{"compound": "Ti2ZrMoC4", "space_group": "R3m, rhombohedral", "system": "neutral carbon-site vacancy (next to 3 Mo and 3 Zr), 32-atom supercell, referenced to the pure elements", "method": "r²SCAN", "formation energy E_f [eV]": 0.21}
{"compound": "V4N3", "space_group": "I4/mmm, tetragonal", "method": "HISS", "density of states within about 0.2 eV of the Fermi energy [states/eV per atom]": 0.330}
{"compound": "Hf3SiN", "system": "(110) thin film, ~10 Å thick, indexed on the ordered crystal's axes, outermost Hf replaced by Zr", "method": "HSE06", "work function φ [eV]": 3.49}
{"compound": "Zr3Se4Te2", "system": "neutral Se vacancy (site 1 of 2) in a sheet, 27-atom cell, from the pure elements", "method": "HSE06", "remark": "doubtful: it includes the strain energy of another functional's geometry", "formation energy E_f [eV]": 3.14}
{"compound": "MnFe7", "space_group": "Cmmm, orthorhombic", "system": "(100) facet, film thickness 5.6 Å", "method": "r²SCAN", "density of states within about 0.2 eV of the Fermi energy [states/eV per atom]": 0.726, "spin polarization around the Fermi energy [%]": -63.06, "largest local magnetic moment (spin contribution) [μ_B]": 4.210}
{"compound": "Sr2RhNi3Sb4", "space_group": "C222", "system": "Pd substituting for Ni (4-fold site), 1 in 9", "method": "PBEsol", "density of states within about 0.4 eV of the Fermi energy [states/eV per atom]": 0.598}
{"compound": "Ru2IrO6", "space_group": "P-3m1, trigonal", "system": "(10-11) facet, film thickness 11.2 Å", "method": "PBEsol", "γ_surf [J/m2]": 0.93}
{"compound": "Fe3Co2Pd", "space_group": "P4/mmm, tetragonal", "method": "rMS-RPBEl", "remark": "doubtful: it includes the strain energy of another functional's geometry", "E_form [eV/atom]": -0.13}
{"compound": "YSc2GaC", "space_group": "P4/mmm, tetragonal", "method": "PBEsol", "B_0 [GPa]": 99}
{"compound": "RbMgBi", "space_group": "P4/nmm", "method": "PBEsol", "calculated VBM–CBM gap [eV]": 0.37}
{"compound": "Heusler MnFe2Al", "space_group": "Fm-3m, cubic", "system": "(110) facet, film thickness 4.0 Å", "method": "vdW-DF-cx", "remark": "not the ground state", "magnetic moment per atom [Bohr magnetons per atom]": 0.69}
{"compound": "Ba2Pt8As", "space_group": "Cm, monoclinic", "system": "strontium incorporated on the barium sublattice, 1 in every 6 substituted", "method": "rev-vdW-DF2", "density of states within about 0.4 eV of the Fermi energy [states/eV per atom]": 0.531}
{"compound": "HgZn3Se3Te", "space_group": "P3m1, trigonal", "system": "bromine incorporated on the tellurium sublattice, 1 in every 4 substituted", "method": "r2SCAN+rVV10", "substitutional energy [eV]": -0.50}
{"compound": "Lu3AlN", "space_group": "Pm-3m, cubic", "method": "r²SCAN", "mean atomic volume [Å^3/atom]": 19.7}
{"compound": "CrTiZrN3", "space_group": "I4mm, tetragonal", "method": "r²SCAN", "calculated VBM–CBM gap [eV]": 0.00}
{"compound": "MnFe2Pt2Ni5", "space_group": "C2/m, monoclinic", "system": "molybdenum incorporated on the iron sublattice, 1 in every 6 substituted", "method": "optPBE-vdW", "density of states within about 0.4 eV of the Fermi energy [states/eV per atom]": 1.068, "spin polarization around the Fermi energy [%]": -21.37, "total spin moment m_s of the cell [μ_B]": 30.77, "largest local magnetic moment (spin contribution) [μ_B]": 3.104}
{"compound": "CsHPtF6", "space_group": "C2", "system": "neutral F interstitial, 36-atom cell", "method": "HISS", "calculated largest energy gap near the Fermi level [eV]": 3.019, "calculated energy gap between occupied and unoccupied states [eV]": 0.487, "total spin moment m_s of the cell [μ_B]": 1, "largest local magnetic moment (spin contribution) [μ_B]": 0.546}
{"compound": "AgNiS2", "space_group": "P63/mmc, hexagonal", "system": "(11-20) facet, film thickness 5.0 Å", "method": "PBEsol", "γ_surf [J/m2]": 0.61}
{"compound": "4H-germanium", "method": "HSE06", "calculated largest energy gap near the Fermi level [eV]": 0.709, "calculated energy gap between occupied and unoccupied states [eV]": 0.709}
{"compound": "CdHg2Zn2Te5", "space_group": "C2, monoclinic", "method": "AM05", "remark": "doubtful: it includes the strain energy of another functional's geometry", "E_form [eV/atom]": -0.24}
{"compound": "Li8Pb3", "space_group": "C2/m, monoclinic", "system": "(110) facet, film thickness 8.1 Å", "method": "r²SCAN", "work function φ [eV]": 3.77}
{"compound": "ScMn6Ge6", "space_group": "P6/mmm, hexagonal", "system": "antimony incorporated on the germanium sublattice (site 3 of 3), 1 in every 18 substituted", "method": "HSE06", "remark": "doubtful: it includes the strain energy of another functional's geometry", "substitutional energy [eV]": -0.38}
{"compound": "ZnMnAsO", "space_group": "P4/nmm, tetragonal", "system": "neutral arsenic-site vacancy, 32-atom supercell, referenced to the pure elements", "method": "PBEsol", "remark": "doubtful", "formation energy E_f [eV]": 1.12}
{"compound": "Rh3IrGe4", "space_group": "Pm, monoclinic", "system": "neutral rhodium on the germanium site (site 4 of 4), 32-atom supercell, referenced to the pure elements", "method": "HSE06", "remark": "doubtful: it includes the strain energy of another functional's geometry", "formation energy E_f [eV]": 2.94}